| Formula | Space group | System | Functional | Remark | Result |
|---|---|---|---|---|---|
| MgNiTi2O6 | No. 146 | +2% isotropic strain within the (0001) plane | rigid-ion Morse (force field) | - | energy difference ΔE with respect to the unstrained lattice 10.38 meV per atom; average in-plane normal stress (+ tensile, − compressive) 7.724 GPa |
| rutile TiO2 | - | +0.75% isotropic strain within the (001) plane | PET-OMat-S (machine-learned potential) | - | energy difference ΔE with respect to the unstrained lattice 1.298 meV per atom; average in-plane normal stress (+ tensile, − compressive) 2.519 GPa |
| ordered Hf0.75Ti0.25O2 | No. 71 | uniaxial [100] strain of +3% | PBEsol | doubtful | energy difference ΔE with respect to the unstrained lattice 12.00 meV per atom |
| 4H-Ge | No. 194 | +2.4% biaxial strain in (0001), no Poisson relaxation | PET-OMat-S (machine-learned potential) | - | energy difference ΔE with respect to the unstrained lattice 11.56 meV per atom; average in-plane normal stress (+ tensile, − compressive) 3.070 GPa |
| ScFe6Ge6 | No. 191 | under +2.25% shear between [1-100] and [11-20] | PET-OMat-S (machine-learned potential) | - | energy difference ΔE with respect to the unstrained lattice 1.481 meV per atom; stress in shear 1.562 GPa |
| WGeSi | I4mm | +2% biaxial strain in the (001) plane, other dimensions held | PET-OMat-S (machine-learned potential) | - | energy difference ΔE with respect to the unstrained lattice 16.00 meV per atom; average in-plane normal stress (+ tensile, − compressive) 8.312 GPa |
| rock-salt NaF | - | uniaxial [110] strain of +2% | MACE-MPA-0 (machine-learned potential) | - | energy difference ΔE with respect to the unstrained lattice 1.107 meV per atom; axial stress under uniaxial loading (tensile positive) 1.332 GPa |
| ordered Zr0.5Ti0.5O2 | No. 65 | -2.4% isotropic strain within the (100) plane | rigid-ion Morse (force field) | - | energy difference ΔE with respect to the unstrained lattice 21.48 meV per atom; average in-plane normal stress (+ tensile, − compressive) -12.89 GPa |
| Mg3ZnO4 | R-3m | -3% biaxial strain in the (0001) plane | rigid-ion Morse (force field) | - | energy difference ΔE with respect to the unstrained lattice 20.38 meV per atom; average in-plane normal stress (+ tensile, − compressive) -12.17 GPa |
| h-BN | - | under uniaxial strain of +2% in the [1-100] direction, other dimensions fixed | vdW-DF-cx | - | energy difference ΔE with respect to the unstrained lattice 9.447 meV per atom; axial stress under uniaxial loading (tensile positive) 17.05 GPa |
| CrFePtPd | Pmm2 | +3.38% shear strain between [001] and [010] | CHGNet 0.3.0 (machine-learned potential) | - | energy difference ΔE with respect to the unstrained lattice 1.823 meV per atom; stress in shear 1.329 GPa |
| wurtzite MgO | P63mc | +1.12% shear strain between [1-100] and [11-20] | PBEsol | - | energy difference ΔE with respect to the unstrained lattice 0.263 meV per atom; stress in shear 0.508 GPa |
| Ti4PtNi3Si4 | No. 6 | +2.4% isotropic strain within the (001) plane | PBEsol | - | energy difference ΔE with respect to the unstrained lattice 15.80 meV per atom; average in-plane normal stress (+ tensile, − compressive) 7.655 GPa |
| Pb3S2Se | No. 139 | under uniaxial strain of +1.5% in the [001] direction, other dimensions fixed | r2SCAN | - | energy difference ΔE with respect to the unstrained lattice 2.408 meV per atom; axial stress under uniaxial loading (tensile positive) 1.802 GPa |
| CdZn3S3Se | No. 160 | uniaxial [0001] strain of -0.5% | PET-OMat-S (machine-learned potential) | - | energy difference ΔE with respect to the unstrained lattice 0.175 meV per atom; axial stress under uniaxial loading (tensile positive) -0.484 GPa |
| B2 CoAl | - | uniaxial [111] strain of -1% | EAM (force field) | - | energy difference ΔE with respect to the unstrained lattice 1.082 meV per atom; axial stress under uniaxial loading (tensile positive) -3.215 GPa |
| ordered Hf0.5Ti0.5O2 | No. 119 | uniaxial [001] strain of -1% | PBEsol | - | energy difference ΔE with respect to the unstrained lattice 0.575 meV per atom; axial stress under uniaxial loading (tensile positive) -1.292 GPa |
| high quartz (SiO2) | - | -1% isotropic strain within the (0001) plane | Tersoff (force field) | - | energy difference ΔE with respect to the unstrained lattice 0.927 meV per atom; average in-plane normal stress (+ tensile, − compressive) -1.037 GPa |
| FeNiB2 | No. 38 | uniaxial [010] strain of -1.2% | PET-OMat-S (machine-learned potential) | - | energy difference ΔE with respect to the unstrained lattice 0.817 meV per atom; axial stress under uniaxial loading (tensile positive) -2.805 GPa |
| Zn3InAlO6 | No. 160 | uniaxial [0001] strain of +2% | r2SCAN | - | energy difference ΔE with respect to the unstrained lattice 2.848 meV per atom; axial stress under uniaxial loading (tensile positive) 4.121 GPa |
| C | - | sheet, +1.2% uniaxial strain in its plane, at right angles to a shortest lattice vector | PBE | - | energy difference ΔE with respect to the unstrained lattice 3.285 meV per atom; in-plane uniaxial stress (+ tensile, − compressive) 4.019 N/m |
| Ni2GaSb | No. 31 | under uniaxial strain of +2.4% in the [001] direction, other dimensions fixed | MACE-MPA-0 (machine-learned potential) | - | energy difference ΔE with respect to the unstrained lattice 2.170 meV per atom; axial stress under uniaxial loading (tensile positive) 1.854 GPa |
| Y2Sc3N5 | C2/m | +1.5% biaxial strain in the (001) plane, other dimensions held | PBEsol | - | energy difference ΔE with respect to the unstrained lattice 7.677 meV per atom; average in-plane normal stress (+ tensile, − compressive) 6.582 GPa |
| SnSi3 | P-4m2 | +2.25% uniaxial strain along [110], other dimensions held | revPBE | - | energy difference ΔE with respect to the unstrained lattice 4.286 meV per atom; axial stress under uniaxial loading (tensile positive) 2.494 GPa |
| ordered Hf0.25Ti0.75O2 | No. 10 | -1% isotropic strain within the (100) plane | SevenNet-0+D3(BJ) (machine-learned potential) | - | energy difference ΔE with respect to the unstrained lattice 1.810 meV per atom; average in-plane normal stress (+ tensile, − compressive) -2.634 GPa |
| In5Al3N4P4 | No. 156 | +1% isotropic strain within the (0001) plane | PBE | - | energy difference ΔE with respect to the unstrained lattice 1.757 meV per atom; average in-plane normal stress (+ tensile, − compressive) 1.615 GPa |
| Ta3Mo2VC6 | No. 6 | -3% isotropic strain within the (100) plane | SevenNet-0 (machine-learned potential) | - | energy difference ΔE with respect to the unstrained lattice 18.16 meV per atom; average in-plane normal stress (+ tensile, − compressive) -9.420 GPa |
| MoS2 | - | two-dimensional crystal, +1.2% in-plane biaxial strain | PBE | - | energy difference ΔE with respect to the unstrained lattice 4.170 meV per atom; mean in-plane stress (σxx + σyy)/2 (negative in compression) 1.881 N/m |
| Ba2ZrTiO6 | No. 225 | +1.6% isotropic strain within the (110) plane | PBE | - | energy difference ΔE with respect to the unstrained lattice 7.054 meV per atom; average in-plane normal stress (+ tensile, − compressive) 4.818 GPa |
| WS2 | - | two-dimensional crystal, -2% in-plane biaxial strain | PET-MAD-S 1.6 (machine-learned potential) | - | energy difference ΔE with respect to the unstrained lattice 14.85 meV per atom; mean in-plane stress (σxx + σyy)/2 (negative in compression) -4.104 N/m |
| Mg2InAl3O8 | No. 8 | -2.4% isotropic strain within the (100) plane | PET-OMAD-S+D3(BJ) (machine-learned potential) | - | energy difference ΔE with respect to the unstrained lattice 13.56 meV per atom; average in-plane normal stress (+ tensile, − compressive) -9.248 GPa |
| InGa3Al2N6 | No. 156 | -2.25% isotropic strain within the (0001) plane | PET-OMAD-S+D3(BJ) (machine-learned potential) | - | energy difference ΔE with respect to the unstrained lattice 14.79 meV per atom; average in-plane normal stress (+ tensile, − compressive) -9.465 GPa |